| Formula | Case | Functional | Remark | Result |
|---|---|---|---|---|
| Si0.5Ge0.5(100)(2×1) with two H per dimer (one on each atom) | etch step (*Ge)2(*SiH)Ge• + CH3Cl(g) → (*Ge)2(*SiH)GeCl + CH3(g) (the dangling bond taking Cl from CH3Cl), 1.22 nm² cell | HSE06-D3(BJ)//r2SCAN+rVV10 | not checked against measurements; one random arrangement of the alloy | reactant adsorption energy (negative if bound) -0.29 eV; reaction energy ΔE_r (free reactants → free products) -0.03 eV; E(adsorbed products) − E(separated reactants) -0.09 eV; energy required to desorb the volatile reaction product 0.06 eV |
| bare monoclinic ZrO2(-111) | reaction Ti(NMe2)4 → Ti(NMe2)3* + NMe2* (dissociative adsorption), 1.33 nm² cell | rev-vdW-DF2//r2SCAN+rVV10 | not checked against measurements | reactant adsorption energy (negative if bound) -2.51 eV; final-state energy referenced to the separated reactants -1.86 eV; E_product − E_separated reactants at the lowest-energy site found -3.12 eV |
| 3/4-ML F-covered GaN(0001) (ML = one F per top Ga) | ligand transfer F* + AlCl(CH3)2 → CH3* + AlFCl(CH3), which hands CH3 to a top Ga atom (originally bonded to 3 N and 3 F), 1.40 nm² cell | HSE06-D3(BJ)//r2SCAN+rVV10 | not checked against measurements; other bonds change too; the polar slab has an unscreened field | adsorption energy before reaction (negative if bound) -3.48 eV; reaction energy ΔE = E(separated products) − E(separated reactants) -0.93 eV; energy of the desorbed gaseous product relative to its adsorbed state 3.72 eV |
| InF3 (01-12) | ligand transfer F* + BCl3 → Cl* + BFCl2, which hands Cl to a top In atom (originally bonded to 6 F; already with 2 Cl in place of as many F), 1.17 nm² cell | ωB97M-V//r2SCAN+rVV10 | not checked against measurements | adsorption energy before reaction (negative if bound) -1.52 eV |
| clean Ge(111)-2×2 with adatoms | reaction GaCl3(g) → GaCl2* + Cl* (dissociative adsorption; GaCl2 goes to the Ge rest atom and Cl to the Ge adatom) at an adatom and the nearest rest atom (bare Ge and bare Ge), 1.66 nm² cell | HSE06-D3(BJ)//r2SCAN+rVV10 | not checked against measurements | adsorption energy before reaction (negative if bound) -2.02 eV; product energy referenced to the separated reactants -1.75 eV |
| ScF3(100) at its fivefold site | ligand transfer F* + AlCl(CH3)2 → Cl* + AlF(CH3)2, which hands Cl to a top Sc atom (originally bonded to 5 F; already with 2 Cl in place of as many F), 1.62 nm² cell | ωB97M-V//r2SCAN+rVV10 | not checked against measurements | adsorption energy before reaction (negative if bound) -2.37 eV |
| H-saturated diamond(111) at one H per top C atom | reaction C-H* + ZnEt2 → C-ZnEt* + C2H6 (ligand exchange on a hydrogen-ended surface), 0.88 nm² cell | ωB97M-V//r2SCAN+rVV10 | not checked against measurements | adsorption energy before reaction (negative if bound) -0.56 eV; net reaction energy including product desorption, from separated reactants to separated products -0.21 eV; reaction energy to the adsorbed product state, referenced to the separated reactants, before desorption -0.50 eV; energy needed to release the adsorbed product into the gas phase 0.29 eV |
| zinc-blende ZnS(110) surface at a H2S coverage of one per top Zn, with one third of the H2S present as SH + H | reaction S-H* + InMe3 → S-InMe2* + CH4 (first ligand exchange), 1.22 nm² cell | RPBE//r2SCAN+rVV10 | not checked against measurements | adsorption energy before reaction (negative if bound) 0.18 eV; net reaction energy including product desorption, from separated reactants to separated products -1.88 eV; reaction energy to the adsorbed product state, referenced to the separated reactants, before desorption -1.76 eV; energy needed to release the adsorbed product into the gas phase -0.12 eV |
| non-crystalline ZrF4 | ligand transfer F* + AlCl(CH3)2 → Cl* + AlF(CH3)2, which hands Cl to a top Zr atom (originally bonded to 6 F), 1.39 nm² cell | rev-vdW-DF2//r2SCAN+rVV10 | not checked against measurements; one site of one small amorphous model | adsorption energy before reaction (negative if bound) -1.29 eV; reaction energy ΔE = E(separated products) − E(separated reactants) 0.03 eV; reaction energy to the adsorbed products, referenced to the separated reactants, excluding desorption -1.22 eV; energy of the desorbed gaseous product relative to its adsorbed state 1.26 eV |
| bare Si(100), with buckled dimers (p(2×2)) | reaction SiH2I2 → SiH2I* + I* (dissociative adsorption), 1.18 nm² cell | RPBE//r2SCAN+rVV10 | not checked against measurements | reactant adsorption energy (negative if bound) 0.02 eV; final-state energy referenced to the separated reactants -1.89 eV |
| HfF4(100) slab with one more HfF4 unit | ligand transfer F* + Sn(acac)2 → acac* + SnF(acac), which hands acac to the added Hf atom (originally bonded to 6 F), 1.52 nm² cell | RPBE//r2SCAN+rVV10 | not checked against measurements | adsorption energy before reaction (negative if bound) -0.26 eV; reaction energy ΔE = E(separated products) − E(separated reactants) -0.73 eV; reaction energy to the adsorbed products, referenced to the separated reactants, excluding desorption -0.83 eV; energy of the desorbed gaseous product relative to its adsorbed state 0.09 eV; overall reaction energy for the lowest-energy surface structure found, separated reactants to separated products -1.08 eV |
| α-AlF3(01-12) at its fivefold site | ligand transfer F* + BCl3 → Cl* + BFCl2, which hands Cl to a top Al atom (originally bonded to 5 F; already with 2 Cl in place of as many F), 1.92 nm² cell | RPBE//r2SCAN+rVV10 | not checked against measurements | adsorption energy before reaction (negative if bound) 0.13 eV |
| β-Si3N4(0001) surface with 6.0 NH2 groups and 6.0 NH groups per nm² | etch step (*N)2(*NH)Si(SH) + HCl(g) → (*N)2(*NH)SiCl + H2S(g) (HCl replacing SH), 1.50 nm² cell | RPBE//r2SCAN+rVV10 | not checked against measurements; a proton is already shared or passed in the adsorbed state | reactant adsorption energy (negative if bound) -0.40 eV |
| clean iridium (111) surface | reaction RuCp2 → Ru(C5H5)* + C5H5* (dissociative adsorption), 1.02 nm² cell | r2SCAN+rVV10 | not checked against measurements | adsorption energy before reaction (negative if bound) -0.96 eV |
| bare MgO(100) | ligand transfer O* + BF3 → O-BF2* + F*, which hands F to a top Mg atom (originally bonded to 5 O), 1.41 nm² cell | ωB97M-V//r2SCAN+rVV10 | not checked against measurements | adsorption energy before reaction (negative if bound) -2.25 eV; energy of reaction, separated reactants to product 0.00 eV |
| slab of GaP(001)-2×2 with an adlayer of H atoms | reaction GaCl3(g) + H* → GaCl2* + HCl(g) (exchange with a surface group; the molecule's Cl atom bonds to the surface group's H atom, and the rest of the molecule stays on the surface) at a surface P atom, one H on each dimer, 1.18 nm² cell | HSE06-D3(BJ)//r2SCAN+rVV10 | not checked against measurements | reactant adsorption energy (negative if bound) -1.99 eV; reaction energy after byproduct desorption, relative to the separated reactants 0.17 eV; ΔE_rxn from separated reactants to products still adsorbed on the surface -0.26 eV; energy change on desorption of the product molecule (adsorbed → gas) 0.43 eV |